Calculated properties

a vacancy of O at the 180° domain wall on (010) in polar orthorhombic (Pca21) HfO2, with the tetragonal pattern kept and the polar layers in register, at -2% biaxial strain across the polar axis, charge 0, defect at (0.25, 0.75, 0.25) of the non-polar parent's cell, 3-fold O site, one defect per 52 Å² of wall by PBEsol on r²SCAN+rVV10 geometries (remark: not checked against measurements) → binding energy of the defect to the domain wall, positive for attraction 0.064 eV, defect energy offset between the two domains, magnitude 0.000 eV
Mg_Ga at the 180° (112̄0) domain wall in wurtzite GaN, defect in the -1 charge state, armchair inversion domain wall, 1 defect/114 Å² of wall by r²SCAN+rVV10 (remark: not checked against measurements; uncorrected for its images' field, which can attract the wall) → binding energy of the defect to the domain wall, positive for attraction 0.037 eV, defect energy offset between the two domains, magnitude 0.000 eV
Fe in place of Ti paired with a vacancy of O at the 180° domain wall on (110) in tetragonal PbTiO3, with a and b clamped to SrTiO3, charge +1, defect at (0.5, 0.5, 0.5) and (0.5, 0.5, 0) of the non-polar parent's cell, one defect per 91 Å² of wall by r²SCAN on r²SCAN+rVV10 geometries (remark: not checked against measurements; the wall slides freely from some places; uncorrected for its images' field, which can attract the wall) → binding energy of the defect to the domain wall, positive for attraction 0.186 eV
wurtzite GaN, 180° DW, (112̄0) wall plane, V_N at the wall, defect in the +1 charge state, armchair inversion domain wall, 1 defect/114 Å² of wall by r²SCAN+rVV10 (remark: not checked against measurements; uncorrected for its images' field, which can attract the wall) → binding energy of the defect to the domain wall, positive for attraction 0.311 eV, defect energy offset between the two domains, magnitude 0.000 eV